Simulation summary

PBEsol gives the FeNi$_3$(100) surface (I4/mmm) (7.1 Å film) an average DOS within approximately ±0.2 eV of the Fermi level of 1.163 states/eV per atom, a spin polarisation in the vicinity of the Fermi level of -66.70 % and a maximum local spin moment of 3.067 μ_B.
SCAN gives a freestanding sheet of BiSb$_3$Te$_6$ an ionization energy of 5.04 eV.
PBEsol predicts that Cd$_2$Mg$_5$O$_7$ (C2/m) has a lattice parameter a of 9.829 angstrom, a lattice parameter b of 4.395 angstrom and a cell length c of 6.898 angstrom.
PBEsol gives a (001)-oriented film of Co$_2$MoB$_4$ (about 12 Å thick, with Ni for the outermost Co) a WF of 5.10 eV.
optB86b-vdW predicts that SnMoS4 (Cm) has an average DOS within approximately ±0.2 eV of the Fermi level of 0.339 states/eV per atom.
r2SCAN+D3(BJ) gives a sheet of 3R-WS2 (R3m) (3 layers) a hole effective mass m$_h$* harmonically averaged over directions of 0.747 m₀.
r2SCAN predicts that CuYAs$_2$ (P4/nmm) (remark: doubtful) has an average DOS within approximately ±0.4 eV of the Fermi level of 0.224 states/eV per atom.
r2SCAN+D3(BJ)-ATM predicts that the ScInN$_2$(010) surface (Cm) (7.1 Å film) (remark: doubtful: it includes the strain energy of another functional's geometry) has a specific surface energy of 1.75 J/m².
PET-OMat-S (machine-learned potential) predicts that neutral W on the Se site (site 2 of 4) in W$_3$NbSe$_8$ (P$\bar{6}$m2) (36-atom cell, from the pure elements) (remark: doubtful: it includes the strain energy of another functional's geometry) has a formation energy E$_f$ of 5.21 eV.
PBE+D3(BJ) predicts that a neutral Nb vacancy (next to 3 S and 3 Se) in Nb2SSe3 (P3m1) (24-atom cell, from the pure elements) has a formation energy E$_f$ of 4.87 eV.
PBE gives Mo$_3$NbTa (R3m) a single-crystal elastic constant C33 of 311.7 GPa, a single-crystal elastic constant C44 of 108.6 GPa, a Voigt-Reuss-Hill Poisson ratio ν$_{VRH}$ of 0.324, a longitudinal wave velocity of the polycrystalline aggregate of 5.612 km/s, a transverse wave speed c$_T$ in a polycrystalline solid of 2.866 km/s and a θ$_D$^el of 374.3 K.
PBEsol gives the Ge$_2$Si$_3$(100) surface (C2/m) (9.8 Å film, hydrogen-capped) an ionization energy of 4.34 eV.